First-principles data

With r²SCAN, we obtain for MnAu4 (I4/mmm) a states at the Fermi level per eV per atom of its element (Mn 3d) of 0.34 and a states at the Fermi level per eV per atom of its element (Au 5d) of 0.079.
Calculations on Se3 Te1 Ti2 (Pm, no. 6) with r2SCAN+rVV10 yield a states at the Fermi level per eV per atom of its element (Ti 3d) of 0.54, a states at the Fermi level per eV per atom of its element (Te 5s) of 0.005, a states at the Fermi level per eV per atom of its element (Te 5p) of 0.10 and a states at the Fermi level per eV per atom of its element (Se 4p) of 0.078.